amorphous indium gallium zinc oxide with an atomic ratio of In:Ga:Zn = 1:1:2, In atom (bonded to 5 O at 2.04 to 2.29 Å), pristine, quenched model 4; LAK on r²SCAN geometries (remark: such values missed their lab check, which had only other elements; a learned potential made the glass); quadrupole coupling C_Q of ¹¹⁵In: -252 MHz
Si(111), with one H on each top Si atom, etch step (*Si)SiBr3 + HCl(g) → *SiH + SiBr3Cl(g) (HCl breaking the last Si-Si back bond), 1.15 nm² cell; RPBE//r²SCAN+rVV10 (remark: r2SCAN+rVV10 missed its lab check on barriers); activation barrier (from the adsorbed state): 2.28 eV; transition-state energy (relative to the separated reactants): 2.32 eV; reverse barrier (from the adsorbed products): 3.24 eV; overall barrier (largest rise from any state to a later one, desorption included): 2.32 eV
gaseous ZrI3⁻, triplet, anion of: zirconium triiodide; r²SCAN-D4//ωB97X-D3(BJ) (remark: the singlet is spin-contaminated, so the true gap may differ much; a ground state's spin is unsure); electronic energy of the singlet relative to the triplet: 0.16 eV
Mg on Hf's site in a stack of monoclinic HfO2(010) between Mo(110) electrodes with 5.6 more O per nm², 3.2 Å from the electrode's outer plane at interface 1, in the monoclinic HfO2, at a site bonded to 7 O, 9.4×10¹³ per cm²; HSE06 (remark: one site in one model); number of Bader electrons that the electrode gains from the defect: -0.74; Bader charge of the Mg atom: 1.77 e